First-principles data

With DFT-r2SCAN, we obtain for Li₄ZnN₂ (space group R-3m) a bulk modulus B_0 of 70 GPa.

With DFT-r2SCAN, we obtain for Pt₄Au₃In (space group P4/mmm) a V/N of 16.6 Å^3/atom.

Calculations on KAu (potassium auride) (space group P2₁3) with DFT-r2SCAN yield a density ρ of 6.22 g/cm3, an energy relative to competing phases of 99 meV per atom and a cohesive energy of 2.37 eV/atom.

With DFT-r2SCAN, we obtain for the (310) surface of Ti4Tc4Si7 (space group I4/mmm) an E_vac − E_F of 4.38 eV.

Calculations on Zr₅Al₃C (space group P6₃/mcm) with DFT-r2SCAN yield a shear modulus of 68 GPa and a Young's modulus (Y) of 168 GPa.

With DFT-r2SCAN, we obtain for Si₃₉C₄₁ (space group Pm) a shear modulus of 204 GPa and a Young's modulus (Y) of 473 GPa.

With DFT-r2SCAN, we obtain for Zr21Si6C6N22 (space group R-3m) a shear modulus of 179 GPa and a Young's modulus (Y) of 433 GPa.

With DFT-HSE06, we obtain for Cs₂Hg₂I₄Br₂·H₂O (space group Pc) a calculated E_g^dir of 2.86 eV and a bandgap calculated with spin–orbit coupling (SOC) of 2.63 eV.